- monoclinic GeSi$_3$O$_8$ (C2), -1.6% uniaxial strain along [100]: HSE06@PBE calculated minimum vertical band gap 6.563 eV